DFT (PBEsol) gives Cs1 S4 Tl1 Y2 [P-6m2] an elastic-constant Debye temperature T_D of 257.0 K. PET-OMAD-S (machine-learned potential) predicts that As1 Ga1 In1 P1 [P2221] has an elastic-constant Debye temperature T_D of 288.9 K. AM05 gives Al1 Mn1 Ni1 Ru1 [F-43m] an elastic-constant Debye temperature T_D of 502.0 K. PBEsol+D3 predicts that Al1 Na1 Se2 [R-3m] has an elastic-constant Debye temperature T_D of 358.6 K. HSE06 hybrid DFT predicts that O4 Sc1 V1 [Cmcm] has an elastic-constant Debye temperature T_D of 549.7 K. DFT (PBEsol) gives Ag2 Ba1 Pd1 [R-3m] an elastic-constant Debye temperature T_D of 174.9 K. PET-OMAD-S (machine-learned potential) predicts that Al1 Ga1 P2 [P2/m] has an elastic-constant Debye temperature T_D of 422.3 K. DFT (PBEsol) gives Li1 Sn1 Y2 [P4/mmm] an elastic-constant Debye temperature T_D of 289.0 K. DFT (PBEsol) gives Ag1 S2 Y1 [Pmm2] an elastic-constant Debye temperature T_D of 284.0 K and an average v_F of 3.186 10⁵ m/s. DFT (PBEsol) gives Ag1 Al1 S4 Si1 [I-4] an elastic-constant Debye temperature T_D of 296.2 K. DFT (PBEsol) predicts that Al1 As1 In3 Sb3 [Pm] has an elastic-constant Debye temperature T_D of 216.9 K. DFT (PBEsol) gives Al1 Nb1 O4 [I-4m2] (initially I-4m2) an elastic-constant Debye temperature T_D of 572.6 K. DFT (PBEsol) predicts that Ba1 Bi1 Li1 [P63/mmc] has an elastic-constant Debye temperature T_D of 200.8 K. PBEsol0 predicts that Al1 As1 Cd1 O1 [Pca21] has an elastic-constant Debye temperature T_D of 298.2 K. DFT (PBEsol) predicts that Cd5 S1 Se4 [R3m] has an elastic-constant Debye temperature T_D of 188.5 K. DFT (PBEsol) predicts that MgMoIr2 [P4/mmm] has an elastic-constant Debye temperature T_D of 394.1 K. DFT (PBEsol) gives Ca3 S4 Sr1 [Cmmm] an elastic-constant Debye temperature T_D of 420.0 K. DFT (PBEsol) gives Ti2Sn3C5 [P3m1] an elastic-constant Debye temperature T_D of 476.7 K. DFT (PBEsol) predicts that KBeP [P63/mmc] has an elastic-constant Debye temperature T_D of 497.4 K. DFT (PBEsol) predicts that Ga1 In1 Pd2 [P4/mmm] has an elastic-constant Debye temperature T_D of 252.2 K. HSE06 hybrid DFT predicts that Rh2 Si1 Zn1 [P4/mmm] has an elastic-constant Debye temperature T_D of 404.3 K. HISS predicts that WRuNi2 [I-4m2] has an elastic-constant Debye temperature T_D of 442.9 K. WC gives Mg2 Se5 Zn3 [I-4m2] an elastic-constant Debye temperature T_D of 241.3 K. DFT (PBEsol) gives Rb2ZnO2 [I4/mmm] an elastic-constant Debye temperature T_D of 208.2 K.